compound	symmetry	case	theory	remark	result
rhombohedral GaAlAsP	R3m	-	HSE06 with spin-orbit coupling where it matters, averaged at 300 K, over all directions	-	direction-averaged hole mass from HSE06 0.51 mₑ
rhombohedral Bi3AsTe6	R3m	-	r2SCAN+rVV10	-	magnetic moment 0.00 μB/atom
γ′-trinickel aluminide (110)	-	-	r²SCAN	-	work function Φ 4.31 eV
tetragonal InGaN2	I-42d	-	r2SCAN+rVV10	-	modulus of rigidity 78 GPa; Young's modulus 203 GPa
orthorhombic TaNbW	Fmm2	-	r²SCAN	-	elongation of the Wulff polyhedron 1.01; Wulff shape flatness 1.06; weighted surface energy of the Wulff shape 2.759 J/m²; formation energy at a particle size of 5 nm 0.350 eV atom⁻¹; ECS sphericity 0.94
tetragonal CaGa2Te4	I422	-	HSE06	-	calculated band gap Eg 0.75 eV
orthorhombic AgZnGaTe3	C222_1	elements: metals	r²SCAN	-	lowest formation energy of an AB + BA antisite defect pair 0.19 eV
orthorhombic La3Cu9Al2	Immm	-	r²SCAN	-	D_calc 7.04 g/cm³; energy above the convex hull of competing phases 47 meV per atom; atomization energy per atom 4.08 eV atom⁻¹; density of states at the Fermi level 0.53 per eV per atom
rhombohedral AlVO3	R-3	-	r2SCAN+rVV10, without spin-orbit coupling, averaged at 300 K, over all directions	-	average effective mass of holes 4.88 mₑ
orthorhombic La2Rh4In3 (130)	Cmce	-	r²SCAN	-	surface energy γ 1.19 J/m²
PrZnSbO	P4/nmm	-	r²SCAN	-	modulus of rigidity 27 GPa; Young's modulus 73 GPa
hexagonal ruthenium trioxide	P6_322	-	r²SCAN	-	formation energy -0.83 eV atom⁻¹
orthorhombic LaCo2GeC (110)	Cmcm	-	r²SCAN	-	surface energy γ 1.64 J/m²
cubic Fe3Ir	Fm-3m	-	r²SCAN	-	magnetic moment 2.40 μB/atom
orthorhombic Sc2InSe4 (001)	Cmcm	-	r²SCAN	-	r²SCAN adsorption energy E_ads of molecularly adsorbed H2 -0.13 eV
orthorhombic V3AsO	Cmcm	-	r²SCAN	-	formation energy -1.09 eV atom⁻¹
orthorhombic Sc6GaSi2	Immm	-	r²SCAN	-	modulus of rigidity 53 GPa; Young's modulus 130 GPa
orthorhombic Li5Ni2CuN3	Amm2	-	r²SCAN	-	magnetic moment 0.01 μB/atom
CaFe2O4-type strontium scandate	-	-	PBEsol	-	compression modulus 153 GPa
rhombohedral Sr2La2O5	R-3m	-	r²SCAN	-	static dielectric constant 22.9
tetragonal BaRuP	P4/nmm	-	r²SCAN	-	formation energy -0.98 eV atom⁻¹
monoclinic Mg2HgSe3	Cc	Ag on the Hg site	the study of a defect (r2SCAN+rVV10, along one configuration coordinate)	-	full width at half height of the defect luminescence band at 300 K 0.29 eV; defect electron-phonon coupling strength (Huang-Rhys S) 10.0
LiScTe2	P-3m1	-	the study of doping limits (r2SCAN+rVV10, against HSE06's band edges)	-	n-type doping limit below the conduction band minimum -0.46 eV; VBM-referenced Fermi energy at the hole-doping limit -0.20 eV; doping limit (lesser of n-type and p-type) -0.46 eV
tetragonal Sc2SiSe	I4_1/amd	-	r²SCAN	-	calculated band gap Eg 0.00 eV
rhombohedral sodium yttrium oxide (10-14)	R-3m	-	r²SCAN	-	surface energy γ 0.83 J/m²
monoclinic La2NiRuO6	P2_1/c	neutral O vacancy defect	r²SCAN	-	change in total supercell magnetisation on introducing a vacancy 0.00 μB
tetragonal CaPtIn5	P4/mmm	-	r²SCAN	-	formation energy -0.50 eV atom⁻¹
KLaTe2	R-3m	-	HSE06	-	calculated minimum direct band gap 2.81 eV; calculated Eg^SOC 1.91 eV
orthorhombic RbY3O5	Pnma	-	HSE06	-	calculated minimum direct band gap 5.25 eV
Ni2InGe	P21/c	-	r²SCAN	-	formation energy -0.21 eV atom⁻¹
Pd4Ge	P-1	-	r²SCAN	-	ΔE_H* (r2SCAN) -0.54 eV; r2SCAN adsorption energy of H relative to that of CO 1.16 eV
tetragonal Mg2CdZnS4	I-42m	-	r2SCAN+rVV10	no self-trapped carrier was found	energy gain upon hole self-trapping 0.00 eV